HISS gives a vacancy on the oxygen sublattice neighboring a substitutional tin impurity at the gallium site (V_O–Sn_Ga) in beta-Ga2O3 (on the Ga site with 6 O neighbours at a mean 2.00 Å and the O site with 4 Ga neighbours at a mean 2.01 Å, net spin 1 μB at charge +2 and 0 μB at charge +1, in a metastable form at charge +2 and +1) (remark: one charge is never the lowest (negative U); the pair isn't bound at some charges; such values missed their lab check) an emission linewidth at 0 K for electron capture by the +2 charge state of 0.48 eV.
hybrid DFT (HSE06) predicts that interstitial hydrogen neighboring a vacancy on the nitrogen sublattice (H_i–V_N) in beta-Si3N4 (on the N site with 3 Si neighbours at a mean 1.73 Å, net spin 0 μB at charge 0 and 1 μB at charge -1, in a metastable form at charge -1) (remark: one charge is never the lowest (negative U); such values missed their lab check) has a luminescence band width at 0 K for capture of a hole by the defect with charge -1 of 0.55 eV.
hybrid DFT (HSE06) gives a substitutional bismuth impurity at the gallium site (Bi_Ga) in GaAs (net spin 1 μB at charge +1 and 0 μB at charge 0) (remark: such values missed their lab check) an emission linewidth at 0 K for electron capture by the +1 charge state of 0.11 eV and a luminescence band width at 0 K for capture of a hole by the defect with charge 0 of 0.11 eV.
DD-r²SCAN predicts that a vacancy on the silicon sublattice neighboring a substitutional arsenic impurity at the silicon site (V_Si–As_Si) in 4H-SiC in P6_3mc (on the hexagonal site of Si and the quasi-cubic site of Si, net spin 2 μB at charge +1 and 3 μB at charge 0, in a metastable form at charge +1) (remark: the same atoms are lower as another defect; may be a broken-symmetry spin state; the spin is unsure; such values missed their lab check) has an emission linewidth at 0 K for electron capture by the +1 charge state of 0.32 eV and a luminescence band width at 0 K for capture of a hole by the defect with charge 0 of 0.34 eV.
DFT (r2SCAN) gives a substitutional titanium impurity at the zirconium site (Ti_Zr) in m-ZrO2 (net spin 1 μB at charge -1 and 2 μB at charge -2) (remark: one charge would lose its carrier to a band; the host also self-traps holes; such values missed their lab check) a luminescence band width at 0 K for capture of a hole by the defect with charge -2 of 0.49 eV.
DFT (r2SCAN) predicts that a substitutional tin impurity at the gallium site neighboring a substitutional iron impurity at the gallium site (Sn_Ga–Fe_Ga) in GaN (net spin 5 μB at charge +1 and 4 μB at charge 0, in a metastable form at charge 0) (remark: such values missed their lab check) has a luminescence band width at 0 K for capture of a hole by the defect with charge 0 of 0.42 eV.
DD-r²SCAN predicts that a substitutional germanium impurity at the zinc site (Ge_Zn) in ZnTe (net spin 1 μB at charge +1 and 0 μB at charge 0) (remark: such values missed their lab check) has an emission linewidth at 0 K for electron capture by the +1 charge state of 0.16 eV and a luminescence band width at 0 K for capture of a hole by the defect with charge 0 of 0.14 eV.
DD-r²SCAN predicts that a substitutional zirconium impurity at the gallium site (Zr_Ga) in GaP (net spin 0 μB at charge +1 and 1 μB at charge 0) (remark: such values missed their lab check) has an emission linewidth at 0 K for electron capture by the +1 charge state of 0.13 eV and a luminescence band width at 0 K for capture of a hole by the defect with charge 0 of 0.13 eV.
DD-r²SCAN predicts that a vacancy on the oxygen sublattice neighboring a substitutional strontium impurity at the hafnium site (V_O–Sr_Hf) in m-HfO2 (on the O site with 3 Hf neighbours at a mean 2.08 Å, net spin 0 μB at charge 0 and 1 μB at charge -1) (remark: the host also self-traps holes; such values missed their lab check) has a luminescence band width at 0 K for capture of a hole by the defect with charge -1 of 0.53 eV.
DD-r²SCAN gives interstitial O in wurtzite AlN in P63mc (net spin 1 μB at charge +1 and 0 μB at charge 0) (remark: the same atoms are lower as another defect; such values missed their lab check) an emission linewidth at 0 K for electron capture by the +1 charge state of 0.48 eV.
DD-r²SCAN predicts that a substitutional bismuth impurity at the yttrium site (Bi_Y) in cubic Y2O3 (on the Y site with 6 O neighbours at a mean 2.28 Å, net spin 0 μB at charge +2 and 1 μB at charge +1) (remark: one charge is never the lowest (negative U); such values missed their lab check) has an emission linewidth at 0 K for electron capture by the +2 charge state of 0.72 eV.
HISS predicts that an indium substitutional neighboring an aluminum substitutional (In_Ge–Al_Ge) in Ge (net spin 1 μB at charge -1 and 0 μB at charge -2) (remark: the pair isn't bound at some charges; such values missed their lab check) has an emission linewidth at 0 K for electron capture by the -1 charge state of 0.14 eV and a luminescence band width at 0 K for capture of a hole by the defect with charge -2 of 0.12 eV.
hybrid DFT (HSE06) predicts that Hg on Mg's site in MgO in Fm-3m (net spin 0 μB at charge 0 and 1 μB at charge -1) (remark: such values missed their lab check) has a luminescence band width at 0 K for capture of a hole by the defect with charge -1 of 0.73 eV.
HISS predicts that a substitutional beryllium impurity at the boron site (Be_B) in hexagonal BN (net spin 1 μB at charge 0 and 0 μB at charge -1) (remark: such values missed their lab check) has an emission linewidth at 0 K for electron capture by the 0 charge state of 0.68 eV.
DD-r²SCAN predicts that a substitutional carbon impurity at the oxygen site (C_O) in hexagonal La2O3 (net spin 1 μB at charge +1 and 2 μB at charge 0, in a metastable form at charge 0) (remark: one charge is never the lowest (negative U); the host also self-traps holes; such values missed their lab check) has a luminescence band width at 0 K for capture of a hole by the defect with charge 0 of 0.44 eV.
HISS gives a substitutional iron impurity at the hafnium site (Fe_Hf) in ordered Hf0.5Zr0.5O2 in Pc (net spin 4 μB at charge +2 and 5 μB at charge +1, in a metastable form at charge +1) (remark: the same atoms are lower as another defect; a lower electronic state was found; such values missed their lab check) an emission linewidth at 0 K for electron capture by the +2 charge state of 0.61 eV.